Calculated properties

* Ag1 Cu1 F6 K2 [I4/mmm], neutral Vac$_{K}$ center, simulation box of 30 atoms: r2SCAN meta-GGA average outward displacement of the defect's nearest neighbors 0.051 angstrom, largest displacement magnitude among host-lattice atoms 0.168 angstrom
* Cd2Hg3S2Te3 [Cm]: r2SCAN meta-GGA lattice constant c 18.38 angstrom, mass density 6.739 g/cm^3, nearest-neighbor distance averaged over all atoms 2.684 angstrom, Cd–neighbour distance averaged over the 4 closest atoms 2.681 angstrom
* Co1 Fe3 Ge3 Ni2 [Amm2]: DFT (PBEsol) mean density of states in a window of roughly ±0.4 eV centred on E$_F$ 0.888 states/eV per atom, spin polarization near the Fermi level -68.19 %, maximum spin magnetic moment on a single atom 2.316 μB
* Cu21 Ge2 Si1 [Immm]: DFT (PBEsol) volume 11.6 Å³ per atom
* Ba2YSnO6 [Fm-3m], C substituting for O, 16.7% C: HSE06 hybrid DFT mean density of states in a window of roughly ±0.4 eV centred on E$_F$ 0.282 states/eV per atom
* Bi1 Cs1 S1 Te1 [R3m], neutral Vac$_{Cs}$ center, 28-atom supercell, elemental reference states: BLYP+D3 (remark: doubtful: it includes the strain energy of another functional's geometry) formation energy E$_f$ 3.82 eV
* Se4 Sn1 Zr1, free-standing 2D crystal: AM05 electron affinity χ 5.49 eV
* ilmenite-type zinc metastannate [R$\bar{3}$], Mo$_{Zn}$ center, substituted fraction x = 1/8: DFT (PBEsol) ΔE$_{sub}$ 1.55 eV
* C4 Hf2 Si1 Ti1 [P3m1]: HSE06 hybrid DFT calculated max. energy gap near E$_F$ 1.605 eV, calculated gap between the highest occupied and lowest unoccupied levels 1.605 eV
* C3 N2 Ti8 (110) surface [C2/m], film thickness 15.4 Å: r2SCAN+D3(BJ)-ATM mean density of states in a window of roughly ±0.2 eV centred on E$_F$ 0.660 states/eV per atom
* C1 N2 Ta2 W1 [P1]: r2SCAN+rVV10 mean density of states in a window of roughly ±0.4 eV centred on E$_F$ 0.140 states/eV per atom
* B1 Ni6 Si2 [P31m], neutral Vac$_{Ni}$ center (12-fold site), simulation box of 27 atoms: r2SCAN meta-GGA (remark: doubtful: the result may have an error that comes from the set-up or the analysis) average outward displacement of the defect's nearest neighbors -0.088 angstrom
* Ga1 Pt4 Sn1 (101) surface [P4/mmm], film thickness 13.7 Å: r2SCAN meta-GGA nearest-neighbor distance averaged over all atoms 2.529 angstrom, slab thickness between the outermost nuclei 11.62 angstrom, shortest interatomic distance 2.447 angstrom
* Hf1 S2 Se2 Ti1 [P2/m], Al$_{Ti}$ center, substituted fraction x = 1/4: rev-vdW-DF2 ΔE$_{sub}$ 1.79 eV
* As4 Ca2 Nb1 Ni3 [P$\bar{4}$m2], neutral Vac$_{Ni}$ center (4-fold site), simulation box of 30 atoms: r2SCAN meta-GGA average outward displacement of the defect's nearest neighbors 0.085 angstrom, largest displacement magnitude among host-lattice atoms 0.097 angstrom
* Ba2 Br1 C1 I1 N2 [Cm], neutral Vac$_{Ba}$ center (site 2 of 2), simulation box of 28 atoms: BEEF-vdW calculated max. energy gap near E$_F$ 3.581 eV, calculated gap between the highest occupied and lowest unoccupied levels 0.000 eV
* YNbN2O [Pmc21], (010) surface, 12.3 Å film: HISS (remark: doubtful: it includes the strain energy of another functional's geometry) surface energy 0.96 J/m^2
* Pd2 Te1 (001) surface [I4/mmm], film thickness 16.5 Å: rev-vdW-DF2 (remark: doubtful: it includes the strain energy of another functional's geometry) surface energy 1.36 J/m^2
* Ni1 Pd5 (110) surface [P4/mmm], film thickness 5.8 Å: HISS workfunction 4.84 eV
* Al3 Ba1 Mg1 [I$\bar{4}$m2], Li$_{Mg}$ center, substituted fraction x = 1/9: DFT (PBEsol) mean density of states in a window of roughly ±0.4 eV centred on E$_F$ 0.399 states/eV per atom
* Mg1 Na6 Sn2 [C2/m]: DFT-LDA calculated band gap E$_g$ 0.00 eV
* Ag4 Ca1 P2 (001) surface [P4$_2$/mnm], film thickness 4.1 Å: v2-sregTM calculated direct band gap 0.661 eV
* Ca2Pb4Te2Se3S [Pmmm]: DFT-LDA calculated band gap E$_g$ 0.70 eV
* TaMoSSe3 [P3m1], neutral Ta interstitial, 48-atom cell, from the pure elements: optB88-vdW (remark: doubtful: it includes the strain energy of another functional's geometry) formation energy E$_f$ 0.55 eV
* SrMg3Cu8 [P3m1]: HSE06 hybrid DFT mean density of states in a window of roughly ±0.4 eV centred on E$_F$ 0.287 states/eV per atom
* Lu2 O1 Y6 [Fm$\bar{3}$m]: WC mean density of states in a window of roughly ±0.4 eV centred on E$_F$ 1.274 states/eV per atom
* Fe2 Ir2 Pt3 Rh2 [Cm]: TM (remark: not the ground state) net magnetization 0.74 μ_B/atom
* Mo1 Ta1 W2 (110) surface [Fm$\bar{3}$m], film thickness 4.5 Å: DFT (PBEsol) mean density of states in a window of roughly ±0.2 eV centred on E$_F$ 0.958 states/eV per atom
* Al3SbAs2 [Cmcm]: OFR2 calculated band gap E$_g$ 0.00 eV
* In2 S4 Sc1 [Imma]: DFT-LDA mean density of states in a window of roughly ±0.4 eV centred on E$_F$ 0.400 states/eV per atom
* Nb5Ru [P4/mmm], (110) surface, 9.1 Å film: DFT (PBEsol) surface energy 2.53 J/m^2
* Co3 Ni3 W2 [R32]: TASK mean density of states in a window of roughly ±0.4 eV centred on E$_F$ 0.772 states/eV per atom